{"compound": "second transition state in the aqueous cleavage of the Si-C bond of Si(CH2SiH3)(OH)2-CH2SiH3 (a cluster model of SiC or SiCO) by OH⁻", "system": "3 further explicit waters, etchant at 1 mol/L, associative path; at this point: Si-C breaks and H transfer", "method": "ωB97M-V/SMD//B3LYP-D4", "Wiberg bond index of the Si–C bond to the leaving group": 0.20, "IAO atomic charge at the Si centre [e]": 1.77, "intrinsic atomic orbital (IAO) charge of the departing carbon [e]": -1.23}
{"compound": "the intermediate in the aqueous oxidation of the Si-C bond of Si(OSiH3)3-CH3 (a cluster model of a low-k organosilicate) by H2O2 with F⁻", "system": "3 further explicit waters, etchant at 1 mol/L, its parts already together, multistep oxidation; at this point: adduct", "method": "ωB97M-V/SMD//B3LYP-D4", "Wiberg bond index of the Si–C bond to the leaving group": 0.80, "IAO atomic charge at the Si centre [e]": 1.74, "intrinsic atomic orbital (IAO) charge of the departing carbon [e]": -0.90}
{"compound": "second transition state in the aqueous cleavage of the Si-C bond of Si(OH)2F-CH2SiH3 (a cluster model of SiC or SiCO) by water", "system": "3 further explicit waters, in pure water, associative path; at this point: Si-C breaks and 3 H transfers", "method": "ωB97M-V/SMD//B3LYP-D4", "Wiberg bond index of the Si–C bond to the leaving group": 0.37, "IAO atomic charge at the Si centre [e]": 1.90, "intrinsic atomic orbital (IAO) charge of the departing carbon [e]": -1.14}
{"compound": "transition state in the aqueous cleavage of the Si-C bond of Si(OSiH3)3-CH3 (a cluster model of a low-k organosilicate) by F⁻ with NH4⁺", "system": "3 further explicit waters, etchant at 1 mol/L, its parts already together, direct path with no adduct; at this point: Si-F forms, Si-C breaks and H transfer", "method": "ωB97M-V/SMD//B3LYP-D4", "Wiberg bond index of the Si–C bond to the leaving group": 0.32, "IAO atomic charge at the Si centre [e]": 1.88, "intrinsic atomic orbital (IAO) charge of the departing carbon [e]": -0.89, "Wiberg bond order of the Si–F bond being formed": 0.45}
{"compound": "the second transition state in the aqueous cleavage of the Si-C bond of SiF3-CH3 (a cluster model of a low-k organosilicate) by OH⁻", "system": "no further explicit waters, etchant at 1 mol/L, associative path; at this point: Si-C breaks and H transfer", "method": "ωB97M-V/SMD//B3LYP-D4", "Wiberg bond index of the Si–C bond to the leaving group": 0.26, "IAO atomic charge at the Si centre [e]": 2.01, "intrinsic atomic orbital (IAO) charge of the departing carbon [e]": -0.94}
{"compound": "first intermediate in the aqueous cleavage of the Si-C bond of SiF3-CH3 (a cluster model of a low-k organosilicate) by HF2⁻", "system": "2 further explicit waters, etchant at 1 mol/L, associative path; at this point: adduct", "method": "ωB97M-V/SMD//B3LYP-D4", "Wiberg bond index of the Si–C bond to the leaving group": 0.78, "IAO atomic charge at the Si centre [e]": 1.96, "intrinsic atomic orbital (IAO) charge of the departing carbon [e]": -0.95}
{"compound": "second transition state in the aqueous cleavage of the Si-C bond of Si(OH)3-CH2SiH3 (a cluster model of SiC or SiCO) by water (helped by NH3)", "system": "3 further explicit waters, etchant at 1 mol/L, associative path; at this point: Si-C breaks and H transfer", "method": "ωB97M-V/SMD//B3LYP-D4", "Wiberg bond index of the Si–C bond to the leaving group": 0.17, "IAO atomic charge at the Si centre [e]": 1.89, "intrinsic atomic orbital (IAO) charge of the departing carbon [e]": -1.24}
{"compound": "first transition state in the aqueous cleavage of the Si-C bond of Si(OSiH3)3-CH3 (a cluster model of a low-k organosilicate) by HF with H3O⁺", "system": "3 further explicit waters, etchant at 1 mol/L, its parts already together, associative path; at this point: Si-F forms and H transfer", "method": "ωB97M-V/SMD//B3LYP-D4", "Wiberg bond index of the Si–C bond to the leaving group": 0.81, "IAO atomic charge at the Si centre [e]": 1.79, "intrinsic atomic orbital (IAO) charge of the departing carbon [e]": -0.91, "Wiberg bond order of the Si–F bond being formed": 0.23}